Formula  Symmetry  Case  Theory  Result
Ti2CuGe  P4/mmm  -  DFT (r2SCAN)  calculated band gap 0.00 eV
orthorhombic BaSeBr  Immm  -1.5% [010] uniaxial strain  DFT (LDA)  strain energy 0.546 meV per atom; uniaxial stress (+ tensile, − compressive) -0.307 GPa
monoclinic Li₂AlCoO₄  P2/m  -  DFT (PBEsol)  transverse elastic wave velocity in the polycrystal 4.864 km s⁻¹; Debye temperature from elastic wave velocities 803.4 K
tetragonal LaLi₅F₈  I4̄m2  -  DFT (PBEsol)  lowest zone-center optical phonon frequency (negative if imaginary) -44.56 1/cm; orientationally averaged electronic relative permittivity ε_r,∞ 2.266; static refractive index n(0) averaged over directions 1.505; Δn (n_e − n_o) 0.003